Formula	Symmetry	Theory	Remark	Ionic contribution to the electro-optic coefficient r41 [pm/V]	Ionic contribution to the electro-optic coefficient r63 [pm/V]
Cu2S4SiSr	I-42m	DFT-r2SCAN	signs depend on the cell's orientation	1.63	0.66